- trigonal TaSbCl (space group No. 156): PBE+D3(BJ) energy of formation -0.43 eV/atom
- orthorhombic MoCr2Sn6 (space group No. 21): DFT-PBE (remark: not the ground state) energy of formation 0.33 eV/atom
- tetragonal In2PN (space group No. 115): DFT-PBEsol energy of formation 0.03 eV/atom
- orthorhombic Ti8CN7 (space group No. 65): DFT-r2SCAN energy of formation -1.88 eV/atom